AgCd2AlO4 (space group Pmn21) by r²SCAN => high-frequency dielectric constant ε_∞ (r2SCAN) 4.51